Computed values

* Au2 Sn2 Sr1 (space group No. 11), (100)-oriented surface, 9.5 Å slab: HSE06 (remark: doubtful: it includes the strain energy of another functional's geometry) surface energy 0.64 J/m²
* Ir1 Ta1 (space group No. 51), (001)-oriented surface, 4.8 Å slab: HSE06 (remark: doubtful: it includes the strain energy of another functional's geometry) surface energy 2.25 J/m²
* Au3 Cu1 Pd2 Sn6 (space group No. 164), (10-10)-oriented surface, 10.9 Å slab: r²SCAN surface energy 0.80 J/m²
* Y4RuNi3 (space group P4/mmm), (110) surface, 7.1 Å film: PBEsol surface energy 1.44 J/m²
* Nb1 O5 V1 (space group No. 11), (010)-oriented surface, 9.2 Å slab: HSE06 surface energy 0.73 J/m²
* In1 S2 Sc1 (space group No. 194), (11-20)-oriented surface, 9.2 Å slab: r²SCAN surface energy 0.63 J/m²
* RhBi2 (space group P21/c), (010) surface, 10.2 Å film: HSE06 (remark: doubtful: it includes the strain energy of another functional's geometry) surface energy 0.80 J/m²
* P3 Y2 Zr1 (space group No. 139), (100)-oriented surface, 9.7 Å slab: PET-OMat-S (machine-learned potential) surface energy 1.37 J/m²
* Co2 Ni1 Pd1 (space group No. 187), (11-20)-oriented surface, 3.8 Å slab: PBEsol surface energy 2.41 J/m²
* Mg5 Sb1 (space group No. 65), (100)-oriented surface, 11.1 Å slab: r2SCAN+D3(BJ) surface energy 0.80 J/m²
* PtAu2 (space group P-3m1), (11-20) surface, 7.1 Å film: HSE06 (remark: doubtful: it includes the strain energy of another functional's geometry) surface energy 1.31 J/m²
* B2 Mo1 Sc1 (space group No. 38), (010)-oriented surface, 6.5 Å slab: MACE-MPA-0 (machine-learned potential) surface energy 2.75 J/m²
* Sc2SbTe (space group P4/mmm), (110) surface, 11.6 Å film: HSE06 (remark: doubtful: it includes the strain energy of another functional's geometry) surface energy 0.43 J/m²
* Si2 Ta2 Zr1 (space group No. 127), (101)-oriented surface, 9.3 Å slab: MACE-MPA-0 (machine-learned potential) surface energy 2.37 J/m²
* NiCuAl2 (space group Fm-3m), (110) surface, 8.2 Å film: HISS (remark: doubtful: it includes the strain energy of another functional's geometry) surface energy 1.51 J/m²
* Ba1 Cu1 Ge1 Sr1 (space group No. 160), (11-20)-oriented surface, 8.6 Å slab: PBEsol surface energy 0.62 J/m²
* NpIr2Si2 (space group P4/nmm), (100) surface, 6.1 Å film: PBEsol (remark: not the ground state) surface energy 2.04 J/m²
* Cu2 Mg1 Y1 (space group No. 225), (110)-oriented surface, 4.6 Å slab: r²SCAN surface energy 1.13 J/m²
* Cr3 V1 (space group No. 63), (110)-oriented surface, 9.3 Å slab: PET-OMat-S (machine-learned potential) surface energy 3.26 J/m²
* Ag2 Au3 In4 (space group No. 156), (11-20)-oriented surface, 9.0 Å slab: vdW-DF3-opt1 (remark: doubtful: it includes the strain energy of another functional's geometry) surface energy 0.81 J/m²
* KAuCl4 (potassium tetrachloroaurate(III)) (space group No. 14), (001)-oriented surface, 6.0 Å slab: r2SCAN+SOC (remark: doubtful: it includes the strain energy of another functional's geometry) surface energy 0.11 J/m²
* Mg2 Pb3 S3 Se2 (space group No. 166), (11-20)-oriented surface, 6.0 Å slab: PBEsol surface energy 0.61 J/m²
* Ag4 Zr1 (space group No. 71), (001)-oriented surface, 21.8 Å slab: HISS (remark: doubtful: it includes the strain energy of another functional's geometry) surface energy 0.83 J/m²
* Y3Cu2 (space group Cmmm), (110) surface, 12.7 Å film: mBEEF (remark: doubtful: it includes the strain energy of another functional's geometry) surface energy 1.20 J/m²